Calculated properties

TiCr2, (10-10) film, about 8 Å thick, with Mn for the outermost Cr | PBEsol | DOS near E<sub>F</sub> (about ±0.2 eV): 1.125 states/eV per atom | electron spin polarization in an energy window around E<sub>F</sub>: 0.34 % | largest on-site spin moment: 2.214 Bohr magnetons
tetragonal BaLa<sub>2</sub>Zn<sub>3</sub> in P4/mmm, (110) slab, 10.7 Å thin film | PBEsol (remark: doubtful) | DOS near E<sub>F</sub> (about ±0.2 eV): 0.873 states/eV per atom
tetragonal YNi<sub>4</sub>Sn<sub>6</sub> in I-42m, (001) slab, 4.6 Å thin film | r2SCAN+rVV10 | DOS near E<sub>F</sub> (about ±0.2 eV): 0.868 states/eV per atom
monoclinic Ca<sub>5</sub>LaN<sub>4</sub> in C2/m, (100) slab, 15.2 Å thin film | PBEsol | DOS near E<sub>F</sub> (about ±0.2 eV): 0.349 states/eV per atom
cubic MgLaCuZn in F-43m, (110) slab, 12.2 Å thin film | PBEsol | DOS near E<sub>F</sub> (about ±0.2 eV): 0.608 states/eV per atom
tetragonal Sn<sub>4</sub>SbAs<sub>2</sub> in I-42m | r2SCAN+D3(BJ) | DOS near E<sub>F</sub> (about ±0.2 eV): 0.318 states/eV per atom
rhombohedral RbWCl<sub>6</sub> in R-3m, (11-20) slab, 14.2 Å thin film | MS-PBEl | DOS near E<sub>F</sub> (about ±0.2 eV): 1.484 states/eV per atom
tetragonal VMoN in P4/nmm, (100) slab, 7.2 Å thin film | PBEsol | DOS near E<sub>F</sub> (about ±0.2 eV): 0.782 states/eV per atom | electron spin polarization in an energy window around E<sub>F</sub>: 0.02 % | largest on-site spin moment: 0.471 Bohr magnetons
monoclinic Hf<sub>2</sub>Te<sub>3</sub> in P2<sub>1</sub>/m, (010) slab, 9.7 Å thin film | HSE06 | DOS near E<sub>F</sub> (about ±0.2 eV): 0.295 states/eV per atom
cubic Cu<sub>3</sub>Sn in Pm-3m, (311) slab, 10.3 Å thin film | MS-B86bl | DOS near E<sub>F</sub> (about ±0.2 eV): 0.328 states/eV per atom
rutile-type ruthenium dioxide | SCAN+rVV10 | DOS near E<sub>F</sub> (about ±0.2 eV): 0.485 states/eV per atom
WAs in I41md, (110) surface, 3.5 Å film | PBEsol | DOS near E<sub>F</sub> (about ±0.2 eV): 1.140 states/eV per atom
orthorhombic V<sub>2</sub>AuS<sub>4</sub> in Imm2, (100) slab, 4.7 Å thin film | PBEsol | DOS near E<sub>F</sub> (about ±0.2 eV): 0.616 states/eV per atom
orthorhombic NbMoSe<sub>3</sub>Te in Pmn2<sub>1</sub>, ultrathin sheet, 3-layer slab | MS-PBEl | DOS near E<sub>F</sub> (about ±0.2 eV): 0.765 states/eV per atom
orthorhombic CaNi<sub>2</sub>P<sub>4</sub> in Fddd, (010) slab, 6.9 Å thin film | WC | DOS near E<sub>F</sub> (about ±0.2 eV): 0.379 states/eV per atom
CrB-type niobium monoboride, (100) slab, 9.8 Å thin film | r2SCAN+D3(BJ)-ATM | DOS near E<sub>F</sub> (about ±0.2 eV): 0.446 states/eV per atom
tetragonal Nb<sub>5</sub>VW<sub>4</sub> in P4/mmm, (101) slab, 12.5 Å thin film | PBEsol | DOS near E<sub>F</sub> (about ±0.2 eV): 1.005 states/eV per atom
tetragonal Mn<sub>3</sub>Co in I4/mmm, (100) slab, 3.5 Å thin film | HSE12 | DOS near E<sub>F</sub> (about ±0.2 eV): 0.247 states/eV per atom | electron spin polarization in an energy window around E<sub>F</sub>: 2.68 % | largest on-site spin moment: 4.171 Bohr magnetons
tetragonal Nb<sub>3</sub>Ni<sub>2</sub> in I4/mmm, (110) slab, 9.0 Å thin film | rev-vdW-DF2 | DOS near E<sub>F</sub> (about ±0.2 eV): 1.180 states/eV per atom
Au in Fm-3m | HSE06 | DOS near E<sub>F</sub> (about ±0.2 eV): 0.230 states/eV per atom | mean magnitude of the group velocity on the Fermi surface: 16.47 10⁵ m/s
YHfNi in P4/nmm, (101) surface, 14.6 Å film | r2SCAN+rVV10 | DOS near E<sub>F</sub> (about ±0.2 eV): 0.911 states/eV per atom
MoRu6Al5 in Immm, (001) surface, 6.3 Å film | HSE06 | DOS near E<sub>F</sub> (about ±0.2 eV): 0.387 states/eV per atom
hexagonal ZrTi<sub>6</sub>Sb<sub>6</sub> in P6/mmm, (10-11) slab, 8.6 Å thin film | PBEsol | DOS near E<sub>F</sub> (about ±0.2 eV): 0.905 states/eV per atom
RhCoNiAl3 in P4mm, (110) surface, 6.2 Å film | r2SCAN | DOS near E<sub>F</sub> (about ±0.2 eV): 0.430 states/eV per atom | electron spin polarization in an energy window around E<sub>F</sub>: 4.45 % | largest on-site spin moment: 0.851 Bohr magnetons